{"compound": "2H-molybdenum disulphide", "space_group": "P6_3/mmc", "system": "Se-vacancy pair (Se_S–V_S), 2H polytype, experimental lattice constants, charge state 0", "method": "r2SCAN", "average partial charge from Bader analysis of 2 sulfur atoms 5.2 Å away from the defect center [e]": -0.61, "Bader effective charge of an individual S atom at a distance of 5.7 Å from the defect center [e]": -0.61}
{"compound": "2H-tungsten disulfide", "space_group": "P6_3/mmc", "system": "Ta-vacancy pair (Ta_W–V_W), 2H polytype, experimental lattice constants, charge state -1", "method": "r2SCAN", "average partial charge from Bader analysis of 2 sulfur atoms 1.9 Å away from the defect center [e]": -0.69, "Bader effective charge of an individual W atom at a distance of 2.7 Å from the defect center [e]": 1.43, "mean Bader charge on the 2 S atoms in the lower-valued of 2 groups at 2.9 Å from the defect centre [e]": -0.74, "average Bader charge of 2 S atoms 2.9 Å from the defect center (higher-valued of 2 types at that distance) [e]": -0.61, "Bader effective charge of an individual S atom at a distance of 3.6 Å from the defect center [e]": -0.60, "mean Bader charge on the 2 S atoms in the lower-valued of 2 groups at 3.7 Å from the defect centre [e]": -0.74}
{"compound": "(-111)-oriented monoclinic HfO2 after surface hydroxylation (2.3 × 10¹⁴ terminal and 2.3 × 10¹⁴ bridging OH groups/cm²)", "system": "S atom (bonded to O and Hf of the surface) of adsorbed atomic S, coverage 0.76 × 10¹⁴ cm⁻²", "method": "r²SCAN on r²SCAN+rVV10 geometries", "remark": "a bond of the surface opens", "Bader atomic charge q(S) in the electronic ground state [e]": -0.12, "Bader charge of S with the core hole (hole charge included) [e]": 0.17, "screening electrons gained by the adsorbate with the core hole (Bader count, which overstates charge transfer)": 0.71}
{"compound": "zincblende zinc sulphide", "space_group": "F-43m", "system": "Na-vacancy pair (Na_Zn–V_S), charge -1, atom: S with 3 Zn at 2.28 Å and 1 Na at 2.63 Å, 2.6 Å from the defect", "method": "r2SCAN", "ground-state q_Bader(S) [e]": -1.01, "S Bader charge variation ΔQ with respect to the perfect lattice [e]": -0.07}